Simulation summary

compound, case, method, remark, result
NH4⁺-assisted cleavage by F⁻ of the Ge–Si bond in a GeH3-SiH3 cluster representing SiGe in water, "extra explicit H2O: 3, etchant: 1 mol/L, preassociated, pathway: direct, no adduct", ωB97M-V/SMD//B3LYP-D4, "this method missed its lab check; in ωB97M-V/SMD it lies below a neighboring minimum, so is no barrier from that side", Gibbs energy ΔG of transition state 3 (hydrogen transfer step) with respect to infinitely separated reactants at 25 °C 155.7 kJ/mol
the aqueous cleavage of the Si-Ge bond of Si(GeH3)(OH)F-GeH3 (a cluster model of SiGe) by HF, "3 further explicit waters, etchant at 1 mol/L, associative path", r2SCAN-D4/SMD//B3LYP-D4, "this method missed its lab check; in ωB97M-V/SMD it lies below a neighboring minimum, so is no barrier from that side", Gibbs free energy of TS3 (2 H transfers) relative to the separated reactants at 25 °C 25.0 kJ/mol
"aqueous cleavage of the Si-O bond of Si-OH at a corner of the cage Si4O6, whose other corners bear H (a cluster model of SiO2) by water (helped by H3PO4)", "plus 3 explicit H2O, etchant conc. 1 M, proceeding associatively", PBE0-D3(BJ)/SMD//B3LYP-D4, "this method missed its lab check; in ωB97M-V/SMD it lies below a neighboring minimum, so is no barrier from that side", Gibbs free energy of TS3 (2 H transfers) relative to the separated reactants at 25 °C 42.0 kJ/mol
"Si-N bond breaking by 2 HF (aqueous, Si3N4 cluster model Si(OH)F2-NHSiH3)", "reactants plus 3 explicit H2O, preformed etchant complex conc. 1 M, associative mechanism", DLPNO-CCSD(T)/CBS//B3LYP-D4 plus ωB97M-V/SMD solvation, "this method missed its lab check; no saddle was found, so a constrained structure stands in for it", "TS3 free energy vs. free reactants (Si-N bond rupture, 25 °C) -1.7 kJ/mol"
cleavage of the Si–N bond in the silicon nitride model cluster Si(NH2)F2-N(SiH3)2 by aqueous OH⁻ in the presence of N(CH3)4⁺, "reactants plus 3 explicit H2O, preformed etchant complex conc. 1 M, associative mechanism", PBE0-D3(BJ)/SMD//B3LYP-D4, "this method missed its lab check; in ωB97M-V/SMD it lies below a neighboring minimum, so is no barrier from that side", Gibbs energy ΔG of transition state 3 (hydrogen transfer step) with respect to infinitely separated reactants at 25 °C -2.3 kJ/mol
Ti–O bond cleavage in Ti(OH)2F-OTi(OH)3 (a cluster model of TiO2) by H3PO4 in aqueous solution, "3 additional explicit H₂O, etchant at 1 mol L⁻¹, path starting with binding of the new group at the metal center", LC-ωPBE-D3(BJ)/SMD//B3LYP-D4, "this method missed its lab check; the vibrations don't confirm a saddle; includes the metal's uptake of water; the metal may hold too few waters; forms with a further bridge, which can be much lower, were left out", "TS3 free energy vs. free reactants (Ti-O bond rupture, 25 °C) -0.7 kJ/mol"
"Si-N bond breaking by 2 HF (aqueous, Si3N4 cluster model Si(NH2)(OH)2-NHSiH3)", "reactants plus 3 explicit H2O, preformed etchant complex conc. 1 M, associative mechanism", PBE0-D3(BJ)/SMD//B3LYP-D4, "this method missed its lab check; no saddle was found, so a constrained structure stands in for it", "TS3 free energy vs. free reactants (Si-N bond rupture, 25 °C) -23.9 kJ/mol"
F⁻-induced rupture of the Si–Si bond in the model SiGe cluster SiF3-Si(SiH3)2GeH3 in water, "plus 3 explicit H2O, etchant conc. 1 M, proceeding associatively", LC-ωPBE-D3(BJ)/SMD//B3LYP-D4, this method missed its lab check; the vibrations don't confirm a saddle, "ΔG_rel(TS3) vs. separated reactants, Si-Si dissociation, 25 °C 44.4 kJ/mol"
the aqueous cleavage of the Si-H bond of SiF3-H by HF2⁻ with NH4⁺, "3 further explicit waters, etchant at 1 mol/L, its parts already together, associative path", DLPNO-CCSD(T)/CBS//B3LYP-D4 plus ωB97M-V/SMD solvation, "this method missed its lab check; in ωB97M-V/SMD it lies below a neighboring minimum, so is no barrier from that side", Gibbs energy of the third activated complex (breaking of the Si-O bond and transfer of H) minus that of the separated reactants at 25 °C -0.6 kJ/mol
scission of the Si-N bond of Si(NH2)2(OH)-NHSiH3 (a Si3N4 model cluster) by HF2⁻ in aqueous solution, "without additional explicit water molecules, etchant 1 mol L⁻¹, associative route", PBE0-D3(BJ)/SMD//B3LYP-D4, "this method missed its lab check; in ωB97M-V/SMD it lies below a neighboring minimum, so is no barrier from that side; with so few waters the separated reactants lie too high, so the etchant seems too reactive", "TS3 free energy vs. free reactants (Si-N bond rupture, 25 °C) 22.2 kJ/mol"
HF2⁻-induced splitting of WO2(OH)-OWO2OH (WO3 model cluster) at its W–O bond under aqueous conditions, "2 additional explicit H₂O, etchant at 1 mol L⁻¹, path starting with binding of the new group at the metal center", r2SCAN-D4/SMD//B3LYP-D4, "this method missed its lab check; no saddle was found, so a constrained structure stands in for it; includes the metal's uptake of water; the metal may hold too few waters; forms with a further bridge, which can be much lower, were left out", "TS3 free energy vs. free reactants (W-O bond rupture, 25 °C) -61.5 kJ/mol"
the aqueous cleavage of the Si-O bond of SiF3-OSiH3 (a cluster model of SiO2) by F⁻, "6 further explicit waters, etchant at 1 mol/L, associative path", LC-ωPBE-D3(BJ)/SMD//B3LYP-D4, "this method missed its lab check; in ωB97M-V/SMD it lies below a neighboring minimum, so is no barrier from that side", Gibbs energy ΔG of transition state 3 (hydrogen transfer step) with respect to infinitely separated reactants at 25 °C -22.3 kJ/mol; ΔG‡ of TS4 (H transfer) measured from the separated reactants at 25 °C -21.3 kJ/mol